First-principles data

r2SCAN run on orthorhombic La2Zn3 in #43 finished: La 5d PDOS at E_F (states/eV/La atom) = 1.59, La 4f PDOS at E_F (states/eV/La atom) = 0.16, Zn 3d PDOS at E_F (states/eV/Zn atom) = 0.014
r2SCAN run on monoclinic Ni3Cu4Zn in #12 finished: Ni 3d PDOS at E_F (states/eV/Ni atom) = 0.77, Cu 3d PDOS at E_F (states/eV/Cu atom) = 0.10, Zn 3d PDOS at E_F (states/eV/Zn atom) = 0.009
r2SCAN run on Ba7Ga10 in R-3m finished: Ba 5d PDOS at E_F (states/eV/Ba atom) = 0.41, Ga 4s PDOS at E_F (states/eV/Ga atom) = 0.021, Ga 4p PDOS at E_F (states/eV/Ga atom) = 0.22
r2SCAN run on La2MnRh3Sb4 in P-4m2 finished: La 5d PDOS at E_F (states/eV/La atom) = 0.43, La 4f PDOS at E_F (states/eV/La atom) = 0.095, Mn 3d PDOS at E_F (states/eV/Mn atom) = 0.51, Rh 4d PDOS at E_F (states/eV/Rh atom) = 0.45, Sb 5s PDOS at E_F (states/eV/Sb atom) = 0.036, Sb 5p PDOS at E_F (states/eV/Sb atom) = 0.25
r2SCAN run on orthorhombic Cr2MnGaN in #25 finished: Cr 3d PDOS at E_F (states/eV/Cr atom) = 0.77, Mn 3d PDOS at E_F (states/eV/Mn atom) = 0.57, Ga 4s PDOS at E_F (states/eV/Ga atom) = 0.14, Ga 4p PDOS at E_F (states/eV/Ga atom) = 0.38, N 2p PDOS at E_F (states/eV/N atom) = 0.071
r2SCAN run on cubic NbFeNiAl in #216 finished: Nb 4d PDOS at E_F (states/eV/Nb atom) = 0.31, Fe 3d PDOS at E_F (states/eV/Fe atom) = 0.16, Ni 3d PDOS at E_F (states/eV/Ni atom) = 0.13, Al 3p PDOS at E_F (states/eV/Al atom) = 0.084
r2SCAN run on Sc5ZrIr4 in P4/mmm finished: Sc 3d PDOS at E_F (states/eV/Sc atom) = 0.32, Zr 4d PDOS at E_F (states/eV/Zr atom) = 1.85, Ir 5d PDOS at E_F (states/eV/Ir atom) = 0.17
r2SCAN run on tetragonal CaFeBN in #129 finished: Ca 3d PDOS at E_F (states/eV/Ca atom) = 0.076, Fe 3d PDOS at E_F (states/eV/Fe atom) = 0.71, B 2p PDOS at E_F (states/eV/B atom) = 0.13, N 2p PDOS at E_F (states/eV/N atom) = 0.17
r2SCAN+rVV10 run on rhombohedral AgInSe2 in #160 finished: Ag 4d PDOS at E_F (states/eV/Ag atom) = 0.16, In 5s PDOS at E_F (states/eV/In atom) = 0.058, In 5p PDOS at E_F (states/eV/In atom) = 0.045, Se 4p PDOS at E_F (states/eV/Se atom) = 0.22
r2SCAN run on orthorhombic Nb7B4C4 in #71 finished: Nb 4d PDOS at E_F (states/eV/Nb atom) = 0.33, B 2p PDOS at E_F (states/eV/B atom) = 0.055, C 2p PDOS at E_F (states/eV/C atom) = 0.070
r2SCAN run on orthorhombic AgCuSbS4 in #74 finished: Ag 4d PDOS at E_F (states/eV/Ag atom) = 0.029, Cu 3d PDOS at E_F (states/eV/Cu atom) = 0.13, Sb 5s PDOS at E_F (states/eV/Sb atom) = 0.066, Sb 5p PDOS at E_F (states/eV/Sb atom) = 0.008, S 3p PDOS at E_F (states/eV/S atom) = 0.12
r2SCAN run on tetragonal SrCoRhP2 in #119 finished: Sr 4d PDOS at E_F (states/eV/Sr atom) = 0.34, Co 3d PDOS at E_F (states/eV/Co atom) = 0.53, Rh 4d PDOS at E_F (states/eV/Rh atom) = 0.37, P 3p PDOS at E_F (states/eV/P atom) = 0.29
r2SCAN run on orthorhombic Ta3RuN in #63 finished: Ta 5d PDOS at E_F (states/eV/Ta atom) = 0.62, Ru 4d PDOS at E_F (states/eV/Ru atom) = 0.57, N 2p PDOS at E_F (states/eV/N atom) = 0.071
r2SCAN run on Sc3Mg2Pd3 in P63/mcm finished: Sc 3d PDOS at E_F (states/eV/Sc atom) = 1.33, Pd 4d PDOS at E_F (states/eV/Pd atom) = 0.14
r2SCAN run on Mg2RhSi2 in P4/mbm finished: Rh 4d PDOS at E_F (states/eV/Rh atom) = 0.26, Si 3p PDOS at E_F (states/eV/Si atom) = 0.22
r2SCAN run on tetragonal SrIrAgGe in #129 finished: Sr 4d PDOS at E_F (states/eV/Sr atom) = 0.56, Ir 5d PDOS at E_F (states/eV/Ir atom) = 0.33, Ag 4d PDOS at E_F (states/eV/Ag atom) = 0.031, Ge 4s PDOS at E_F (states/eV/Ge atom) = 0.041, Ge 4p PDOS at E_F (states/eV/Ge atom) = 0.27
r2SCAN run on rhombohedral ScNi9In2 in #166 finished: Sc 3d PDOS at E_F (states/eV/Sc atom) = 0.41, Ni 3d PDOS at E_F (states/eV/Ni atom) = 0.83, In 5s PDOS at E_F (states/eV/In atom) = 0.17, In 5p PDOS at E_F (states/eV/In atom) = 0.22
r2SCAN run on tetragonal YSc2Ru in #123 finished: Y 4d PDOS at E_F (states/eV/Y atom) = 1.82, Sc 3d PDOS at E_F (states/eV/Sc atom) = 0.61, Ru 4d PDOS at E_F (states/eV/Ru atom) = 0.20
r2SCAN run on hexagonal ScNi2Sn in #194 finished: Sc 3d PDOS at E_F (states/eV/Sc atom) = 0.61, Ni 3d PDOS at E_F (states/eV/Ni atom) = 0.41, Sn 5s PDOS at E_F (states/eV/Sn atom) = 0.020, Sn 5p PDOS at E_F (states/eV/Sn atom) = 0.46
r2SCAN run on orthorhombic Li2NbO3 in #71 finished: Nb 4d PDOS at E_F (states/eV/Nb atom) = 1.02, O 2p PDOS at E_F (states/eV/O atom) = 0.092
r2SCAN run on Sr2Pd5In3 in Ibam finished: Sr 4d PDOS at E_F (states/eV/Sr atom) = 0.31, Pd 4d PDOS at E_F (states/eV/Pd atom) = 0.26, In 5s PDOS at E_F (states/eV/In atom) = 0.078, In 5p PDOS at E_F (states/eV/In atom) = 0.58
r2SCAN run on tetragonal Mg5Rh4Pt in #123 finished: Rh 4d PDOS at E_F (states/eV/Rh atom) = 0.55, Pt 5d PDOS at E_F (states/eV/Pt atom) = 0.18
r2SCAN+rVV10 run on monoclinic CeSbOS2 in #11 finished: Ce 5d PDOS at E_F (states/eV/Ce atom) = 0.047, Ce 4f PDOS at E_F (states/eV/Ce atom) = 2.94, Sb 5s PDOS at E_F (states/eV/Sb atom) = 0.012, Sb 5p PDOS at E_F (states/eV/Sb atom) = 0.18, O 2p PDOS at E_F (states/eV/O atom) = 0.033, S 3p PDOS at E_F (states/eV/S atom) = 0.032
r2SCAN run on tetragonal LaGa2 in #141 finished: La 5d PDOS at E_F (states/eV/La atom) = 0.95, La 4f PDOS at E_F (states/eV/La atom) = 0.074, Ga 4s PDOS at E_F (states/eV/Ga atom) = 0.013, Ga 4p PDOS at E_F (states/eV/Ga atom) = 0.32
r2SCAN run on monoclinic IrAuIn3 in #3 finished: Ir 5d PDOS at E_F (states/eV/Ir atom) = 0.34, Au 5d PDOS at E_F (states/eV/Au atom) = 0.060, In 5s PDOS at E_F (states/eV/In atom) = 0.064, In 5p PDOS at E_F (states/eV/In atom) = 0.29
r2SCAN+rVV10 run on SrInBi in Pnma finished: Sr 4d PDOS at E_F (states/eV/Sr atom) = 0.094, In 5s PDOS at E_F (states/eV/In atom) = 0.057, In 5p PDOS at E_F (states/eV/In atom) = 0.15, Bi 6s PDOS at E_F (states/eV/Bi atom) = 0.017, Bi 6p PDOS at E_F (states/eV/Bi atom) = 0.12
r2SCAN run on monoclinic La8CoRhAu2 in #10 finished: La 5d PDOS at E_F (states/eV/La atom) = 1.19, La 4f PDOS at E_F (states/eV/La atom) = 0.12, Co 3d PDOS at E_F (states/eV/Co atom) = 0.31, Rh 4d PDOS at E_F (states/eV/Rh atom) = 0.16, Au 5d PDOS at E_F (states/eV/Au atom) = 0.074
r2SCAN run on orthorhombic Sc13Hf3 in #38 finished: Sc 3d PDOS at E_F (states/eV/Sc atom) = 0.68, Hf 5d PDOS at E_F (states/eV/Hf atom) = 0.74
r2SCAN run on tetragonal Pd9In2Sb in #123 finished: Pd 4d PDOS at E_F (states/eV/Pd atom) = 0.51, In 5s PDOS at E_F (states/eV/In atom) = 0.16, In 5p PDOS at E_F (states/eV/In atom) = 0.19, Sb 5s PDOS at E_F (states/eV/Sb atom) = 0.027, Sb 5p PDOS at E_F (states/eV/Sb atom) = 0.31
r2SCAN run on tetragonal La2NiPt3Sn4 in #115 finished: La 5d PDOS at E_F (states/eV/La atom) = 0.81, La 4f PDOS at E_F (states/eV/La atom) = 0.11, Ni 3d PDOS at E_F (states/eV/Ni atom) = 0.92, Pt 5d PDOS at E_F (states/eV/Pt atom) = 0.26, Sn 5s PDOS at E_F (states/eV/Sn atom) = 0.037, Sn 5p PDOS at E_F (states/eV/Sn atom) = 0.41
r2SCAN run on La2MnPd4Ge3 in P-4m2 finished: La 5d PDOS at E_F (states/eV/La atom) = 0.65, La 4f PDOS at E_F (states/eV/La atom) = 0.071, Mn 3d PDOS at E_F (states/eV/Mn atom) = 0.26, Pd 4d PDOS at E_F (states/eV/Pd atom) = 0.24, Ge 4s PDOS at E_F (states/eV/Ge atom) = 0.030, Ge 4p PDOS at E_F (states/eV/Ge atom) = 0.44
r2SCAN run on tetragonal Ca2PtIn in #123 finished: Ca 3d PDOS at E_F (states/eV/Ca atom) = 0.29, Pt 5d PDOS at E_F (states/eV/Pt atom) = 0.15, In 5s PDOS at E_F (states/eV/In atom) = 0.048, In 5p PDOS at E_F (states/eV/In atom) = 0.69